## Au₃P₁₁ (Cm, No. 8)
DFT-r2SCAN results
remark: without LO-TO splitting
highest Γ-point phonon frequency: 478 cm-1

## tetragonal double perovskite Sr₂ZnWO₆, electron transport
HSE06 + spin-orbit coupling results
Seebeck coefficient (1e+18 cm⁻³ doping, 600 K): -784 μV K⁻¹
Seebeck coefficient (1e+19 cm⁻³ doping, 600 K): -586 μV K⁻¹
Seebeck coefficient (1e+20 cm⁻³ doping, 600 K): -389 μV K⁻¹
Seebeck coefficient (1e+21 cm⁻³ doping, 600 K): -198 μV K⁻¹